First-principles data

crystal & symmetry & method & result \\
\hline
rhombohedral YAg$_{3}$S$_{3}$ (yttrium silver sulfide) & #148 & r²SCAN & shear modulus 10.1 GPa; Young's modulus 28.9 GPa; Poisson ratio 0.43; density 5.62 g/cm³; hydrostatic bulk modulus 69.8 GPa; universal anisotropy index 9.1 \\
tetragonal intermetallic Nb$_{3}$Ag$_{2}$ & #139 & r²SCAN & plasma frequency 4.58 eV; rms Fermi velocity 4.58 ×10⁵ m/s; resistivity times mean free path 11.5 ×10⁻¹⁶ Ω m²; lowest plasma frequency 4.18 eV; highest plasma frequency 4.76 eV; resistivity times mean free path along best axis 10.6 ×10⁻¹⁶ Ω m² \\
rhombohedral Bi$_{2}$Cu$_{4}$S$_{5}$ (bismuth copper sulfide) & #166 & r²SCAN & density 6.53 g/cm³ \\
monoclinic intermetallic Ti$_{2}$V$_{4}$Al$_{3}$ & #12 & r²SCAN & log moment slope with log volume 1.89; hydrostatic bulk modulus 120 GPa \\
monoclinic Sr$_{3}$AcV$_{2}$O$_{8}$ (strontium actinium vanadium oxide) & #5 & r2SCAN+U & formation energy -3.1 eV per atom \\
tetragonal intermetallic CaNiRhGa$_{2}$ & #119 & r²SCAN & elastic constant (C11) 136 GPa; elastic constant (C12) 72.8 GPa; elastic constant (C13) 73.5 GPa; elastic constant (C33) 137 GPa; elastic constant (C44) 44.3 GPa; elastic constant (C66) 62.3 GPa \\
triclinic C$_{20}$H$_{6}$F$_{8}$N$_{6}$O$_{6}$ & #2 & r2SCAN+rVV10 shifted to the HSE06 gap & refractive index at 589 nm (at 38° from b) 1.58; refractive index at 589 nm (at 15° from a) 1.72; refractive index at 589 nm (at 43° from c) 1.90 \\
hexagonal VAs (vanadium arsenide) & #187 & r²SCAN & wavelength (dip in reflectance) 410 nm; reflectance (dip in reflectance) 30 % \\
hexagonal intermetallic Sc$_{6}$CoGa$_{2}$ & #189 & r²SCAN & net magnetic moment 0.3 μB per atom \\
tetragonal CaHg$_{4}$F$_{12}$ (calcium mercury fluoride) & #139 & r²SCAN & absorption of a small sphere in water (400 to 700 nm) 9.5 μm²/μm³; absorption of a small sphere in water (700 to 1350 nm) 29 μm²/μm³ \\
K4OI2 & I4/mmm & r2SCAN+rVV10 & mean Bader basin volume (K) 22.2 Å³; mean Bader basin volume (O) 20.8 Å³; mean Bader basin volume (I) 61.7 Å³ \\
tetragonal intermetallic Nb$_{2}$RuAu & #139 & r²SCAN & states at the Fermi level 0.76 per eV per atom \\